Within r²SCAN+rVV10, hexafluorobutadiene adsorbed on Si(100)-(2×1), with one H on each dimer atom (0.85 intact molecules per nm²) (remark: at best metastable, as a reacted form is lower in r2SCAN+rVV10) is found to have a shortest nonbonded distance from adsorbate C to surface H of 2.73 Å.

EtCOOH adsorbed on diamond(100)-(2×1), with one H on each dimer atom (0.99 intact molecules per nm²) was studied in r²SCAN+rVV10, where its shortest nonbonded distance from adsorbate C to surface H equals 2.55 Å.

pyridine adsorbed on 4H-SiC(0001), with one H on each top Si atom (1.02 intact molecules per nm²) was studied in r²SCAN+rVV10, where its shortest nonbonded distance from adsorbate C to surface H equals 2.85 Å.

Within r²SCAN+rVV10, AuMe3(PMe3) adsorbed on α-cristobalite SiO2(101) with 4.9 single silanols per nm² (0.61 intact molecules per nm²) is found to have a shortest nonbonded distance from adsorbate C to surface H of 2.12 Å and a largest change in Au-P bond length on adsorption of 0.016 Å.

Within r²SCAN+rVV10, CH3 adsorbed on the hydroxylated (0001) surface of α-Al2O3, with 15.3 bridging OH groups per nm² (0.73 intact molecules per nm²) is found to have a shortest nonbonded distance from adsorbate C to surface H of 2.44 Å and a largest change in C-H bond length on adsorption of 0.004 Å.